First-principles data

| formula | space group | system | functional | remark | result |
|---|---|---|---|---|---|
| LiLa2SbO6 | P21/c | (010) surface, ending in O over O and La | DFT-r2SCAN | - | calculated gap at face 2.95 eV |
| ZrSnS3 | Pnma, no. 62 | Zr on the Sn site | r2SCAN+rVV10 with HSE06 band edges | further charges may be stable | unpaired electrons (charge +2) 0.00; unpaired electrons (charge +1) 1 |
| GeO2 | - | Ag interstitial migration, α-quartz, q=+1 | DFT-HSE06 | this method missed its lab check | migration barrier (along [0 0 1]) 0.15 eV |
| YHfAu4 | P4/mmm | (100) surface, ending in half a plane of YAu2 over HfAu2 | DFT-r2SCAN | - | outer atoms move out from slab middle (Y) -0.07 Å; outer atoms move out from slab middle (Au) -0.33 Å |